Simulation summary

Ga4CdSb4Se (R3m, no. 160) by r2SCAN+rVV10 => electron effective mass mn* (density of states) 0.042 m_0, effective density of states in the conduction band at 300 K 2.2e+17 cm⁻³, E_CB2 − E_CB1 0.20 eV, mh* 0.40 m_0, hole density-of-states effective mass 0.90 m_0, VB effective density of states at 300 K 2.2e+19 cm⁻³
AmGaBa2Se5 (P-1, no. 2) by r2SCAN+rVV10 => volume 30 A^3/atom
NpU3K4O12 (Im-3m, no. 229) by r2SCAN+U => U-site μ_spin magnitude (incl. SOC) 0.86 Bohr magnetons, Np-site μ_spin magnitude (incl. SOC) 1.74 Bohr magnetons
FePO4 (Pbca, no. 61) by HSE06 => calculated band-gap energy 4.3 eV
ZnIrRh4 (Pmmm, no. 47) by r2SCAN => shear modulus μ 123 GPa, tensile modulus 319 GPa, ν 0.30, density ρ 13.5 g/cm³, bulk modulus (K) 263 GPa, universal anisotropic index 0.46
NbCs3Cl7 (P4/mbm, no. 127) by r2SCAN+rVV10 => electric field gradient (EFG) Vzz at niobium nuclei 15.2 ×10²¹ V/m², EFG asymmetry (Nb) 0.04, absolute value of the nuclear quadrupole coupling constant of niobium 117 MHz, highest ν_NQR(Nb) 19.6 MHz
InSc7 (Fm-3m, no. 225) by r2SCAN => volume 24 A^3/atom
C13H13ClO5 (C2, no. 5) by HSE06 => calculated band-gap energy 4.0 eV
C3H4N4 (P21/c) by r2SCAN with spin–orbit coupling => spin-orbit-induced spin splitting in the valence band 0.00 meV, linear-in-k valence-band spin-splitting parameter 0.00 eV Å, SOC-induced conduction-band spin splitting 0.00 meV, spin-splitting parameter α of the conduction band 0.00 eV Å
CaCsPSe4 (P21/m, no. 11) by r2SCAN+rVV10 shifted to the HSE06 gap => n (λ = 589 nm, E at 41° to c) 2.27, refractive index along the b axis at 589 nm 2.37, principal refractive index at 589 nm (22° from a) 2.39
Sc5SiTe4 (I4/m) by r2SCAN => B0 64 GPa
Ta2HgRa3O9 (P-3m1, no. 164) by r2SCAN => distance between the nearest tantalum and oxygen atoms 1.92 Å, distance between the nearest mercury and oxygen atoms 2.34 Å, distance between the nearest radium and oxygen atoms 2.94 Å